| formula | symmetry | functional | modulus of elasticity in shear [GPa] | Young's modulus [GPa] |
|---|---|---|---|---|
| Sn₂BiTe₄ | R3̄m, No. 166 | r2SCAN+rVV10 | 13 | 35 |
| RbRu2O6 | Fd-3m | r2SCAN meta-GGA | 83 | 203 |
| Pd₄Ni₅Zr₃ | Amm2, No. 38 | r2SCAN meta-GGA | 69 | 185 |
| La8Sc8SbAsSe12S8Br2 | P1 | r2SCAN meta-GGA | 34 | 87 |